We ran r2SCAN+rVV10 on NbSb5O6 [I4/mmm] (remark: doubtful: the cell and its end members may not have kept one structure) and found that its energy of mixing ΔE$_{mix}$ (reference states: NbO and SbO, both in space group Pm-3m) is 35.8 meV/atom.
When the (11-20) surface of InGa3P4 [P3m1] (7.9 Å film) is calculated with GGA-PBE, the nearest-neighbor distance averaged over all atoms is 2.371 Å, the slab thickness d between the centres of the outermost atoms is 6.787 Å and the shortest nearest-neighbor distance is 2.316 Å.
Experimentally, TiO2 (rutile, P42/mnm) has a mean surface energy of 2.2 J/m² (calorimetry). When rutile titania(1 1 0) surface [P4$_{2}$/mnm] (9.7 Å film) is calculated with r2SCAN meta-GGA, the E$_{surf}$ is 0.96 J/m2.
When a 2D sheet of brucite MgH$_{2}$O$_{2}$ [P-3m1] (3 layers) is calculated with PBEsol+D3 (remark: doubtful), the average electron effective mass is 0.57 m_0.
We ran PET-OMat-S (machine-learned potential) on MnFeNi$_{2}$ [Pmmm] and found that its Voigt–Reuss–Hill shear modulus is 60.11 GPa and its Hill-averaged Young's modulus is 156.1 GPa.
We ran r2SCAN+rVV10 on CoNi$_{2}$Si$_{6}$ [Immm] and found that its formation energy is -0.43 eV atom⁻¹.
We ran GGA-PBEsol on Mg$_{3}$ZnS$_{3}$O [Amm2] and found that its calculated largest eigenvalue gap in the neighborhood of the Fermi level is 2.156 eV and its calculated energy gap between occupied and unoccupied states is 2.156 eV.
When Mg$_{6}$AsP$_{2}$Br$_{3}$ [R32] is calculated with TPSS, the formation energy is -0.81 eV atom⁻¹.